Calculations on a (110)-oriented slab of MoTiV<sub>2</sub> (thickness ≈ 9 Å) with r2SCAN meta-GGA yield a density of states within about 0.2 eV of the Fermi energy of 1.563 states/eV per atom.

Calculations on a 2D slab of ordered HfS<sub>1.5</sub>Te<sub>0.5</sub> [C2/m] (4-layer stack) with r2SCAN+D3(BJ) yield an E<sub>vac</sub> − E<sub>CBM</sub> of 4.99 eV.

Calculations on the (100) surface of Hf3C2O [C2/m] (9.7 Å film) with r2SCAN meta-GGA yield a density of states within about 0.2 eV of the Fermi energy of 0.488 states/eV per atom.

Calculations on V3W5 [P4/mmm] with HSE06 hybrid DFT yield a density of states within about 0.4 eV of the Fermi energy of 0.509 states/eV per atom.

With HSE06 hybrid DFT, we obtain for an ordered Cd<sub>0.6</sub>Zn<sub>0.4</sub>Te(100) slab [I-4m2] (slab thickness = 8.9 Å) a surface energy per unit area of 0.24 J m⁻².

With PET-OMAD-S (machine-learned potential), we obtain for MoNbW<sub>4</sub> [C2/m] a volume per atom of 15.9 Å3/atom.

With DFT (PBEsol), we obtain for AlNO<sub>2</sub>Zn<sub>2</sub> [Cmc2<sub>1</sub>] a bulk elastic modulus of 158 GPa.

Calculations on the neutral Mg vacancy (next to 4 Ca and 4 La) in Ca<sub>3</sub>LaMg<sub>4</sub> [P4/mmm] (32-atom supercell, referenced to the pure elements) with DFT-LDA yield an E<sub>form</sub> of 1.19 eV.

Calculations on AlNi<sub>4</sub>Zn [C2/m] with r2SCAN meta-GGA yield a unit cell dimension a of 8.389 angstrom, a lattice constant b of 2.595 angstrom and a c of 6.771 angstrom.

With r2SCAN meta-GGA, we obtain for Bi substituting for P in CuPN2 [I-42d] (1 in 8) (remark: doubtful) a theoretical width of the largest electronic gap close to E<sub>F</sub> of 1.570 eV.

With PBEsol+DMFT, we obtain for a neutral Cu-on-Ni antisite in Ni3Cu3S8 [R-3m] (28-atom cell) a largest long-lived d-shell local moment in the paramagnetic state of 0.142 μB and a maximum instantaneous local moment of a d shell of 1.137 μB.

With mTASK, we obtain for NiTe [R3m] a density of states within about 0.2 eV of the Fermi energy of 0.494 states/eV per atom.

With rVV10, we obtain for a substitutional Ga impurity at the In site (site 7 of 8) in In<sub>8</sub>S<sub>2</sub>Se<sub>3</sub>Te<sub>3</sub> [Pm] (1/16 substitution) an energy of substitution of 0.04 eV.

Calculations on an inverse Heusler AlCoFe<sub>2</sub>(110) slab (slab thickness = 6.0 Å) with HISS (remark: doubtful: the cells may be in different spin or electronic states, so their differences needn't come from the stated change) yield a total magnetic moment per atom of 1.82 μ_B/atom.

Calculations on a Co<sub>3</sub>Mn(100) slab [I4/mmm] (slab thickness = 6.9 Å) with HSEsol (remark: doubtful) yield a workfunction of 4.15 eV.

With HSE06 hybrid DFT, we obtain for Co substituting for Hf in cotunnite HfO2 [Pnma] (25% Co) (remark: doubtful: the cells may be in different spin or electronic states, so their differences needn't come from the stated change) a theoretical width of the largest electronic gap close to E<sub>F</sub> of 1.262 eV and a theoretical energy of the lowest unoccupied state relative to the highest occupied state of 1.181 eV. In the lab, undoped HfO2 (phase not stated) shows a band gap of 5.8 eV (approximate).